* RuGe2 in C2/m: DFT (r2SCAN) magnetization M 0.00 Bohr magnetons per atom